With PET-OMAD-S (machine-learned potential), we obtain for intermetallic BaSr2Ga3 [P-1] a formation energy per atom of -0.41 eV atom⁻¹.
Calculations on ordered CdSiP0.5As1.5 [C2] with DFT (LDA) yield a V/N of 22.5 Å3/atom.
With DFT (PBEsol), we obtain for EuAgTeF [P4/nmm] (remark: without LO-TO splitting) a highest Γ-point phonon frequency of 246 cm-1.
Calculations on potassium indium gallium oxide (K3In2GaO6) [C2/m] with DFT (r2SCAN) yield a theoretical density of 5.190 g cm⁻³, a mean nearest-neighbour (NN) spacing of 2.237 angstrom, an a-axis length of 5.584 angstrom, a unit cell dimension b of 9.669 angstrom, a unit-cell parameter c of 6.356 angstrom and an interaxial angle β in the conventional cell of 107.0 deg.
With evGW0@r2SCAN, we obtain for calcium zinc bromide (CaZnBr2) [R-3m] a computed minimum vertical band gap of 5.948 eV.
With DFT (PBEsol), we obtain for intermetallic W2V3MoCr2 [I4mm] a bulk modulus K of 259 GPa.
Calculations on WMoRh2 [I4/mmm] with PET-OMAD-S (machine-learned potential) yield a lowest optical-branch frequency at the BZ center (negative for an imaginary mode) of 132.2 cm-1.
With AM05, we obtain for copper silver vanadium telluride (CuAg2VTe4) [P-42m] a formation energy per atom of -0.05 eV atom⁻¹.
Calculations on InGa2N3 [I-4m2] (+3% uniaxial strain along [001]) with DFT (r2SCAN) yield a V/N of 12.8 Å3/atom.
Calculations on intermetallic W2V3 [Fmmm] with DFT (r2SCAN) (remark: without LO-TO splitting) yield a highest Γ-point phonon frequency of 277 cm-1.
With M06-2X, we obtain for CdAlPSe [R3m] (on the lattice of CdAlAsSe) a computed minimum vertical band gap of 4.271 eV.
With PET-OMat-S (machine-learned potential), we obtain for intermetallic W2CuNi [P4/mmm] an elastic constant C44 of 142.1 GPa and a ν_H of 0.352.
With PET-OMAD-S (machine-learned potential), we obtain for intermetallic TiNbRu2 [Fm-3m] an arithmetic mean of the Voigt and Reuss shear moduli of 71.28 GPa, an isotropic Young's modulus in the Voigt–Reuss–Hill (VRH) scheme of 193.4 GPa, an elastic constant C11 of 305.7 GPa, an elastic constant C12 of 184.1 GPa, an elastic constant C44 of 79.30 GPa and a ν_H of 0.356.
With DFT (r2SCAN), we obtain for ordered RbAuSe0.5Te0.25S0.25 [Imm2] (at 4 GPa) a V/N of 28.3 Å3/atom.
With DFT (PBEsol), we obtain for intermetallic Sr2Zn [I4/mcm] (remark: without LO-TO splitting) a highest Γ-point phonon frequency of 114 cm-1.
With r2SCAN+D3(BJ), we obtain for Sn3S5Se [P31m] a formation energy per atom of -0.57 eV atom⁻¹.
With DFT (r2SCAN), we obtain for barium bismuth niobium oxide (Ba2BiNbO6) [C2/m] a V/N of 15.8 Å3/atom.
Calculations on calcium cobalt manganese germanide (CaCoMnGe2) [I-4m2] (+1% biaxial strain in the (001) plane) with DFT (PBEsol) (remark: without LO-TO splitting) yield a highest Γ-point phonon frequency of 300 cm-1.
Calculations on HfNi2As2 [P-3m1] with DFT (PBEsol) yield a formation energy per atom of -0.60 eV atom⁻¹.
With DFT (r2SCAN), we obtain for WNiPd3 [Cm] a V/N of 14.0 Å3/atom.
Calculations on Tl2HgSiSe4 [I-42m] (+3.6% shear strain between [110] and [001]) with DD-RSH-CAM yield a computed minimum vertical band gap of 1.679 eV.
Calculations on calcium tin telluride (CaSnTe2) [C2/m] with r2SCAN-L yield a V/N of 32.5 Å3/atom.
With DFT (LDA), we obtain for NbNiCo4 [F-43m] a total magnetic moment per atom of 0.55 μ_B/atom.
Calculations on TaSbV2O10 [Amm2] with DFT (PBEsol) (remark: without LO-TO splitting) yield a highest Γ-point phonon frequency of 985 cm-1.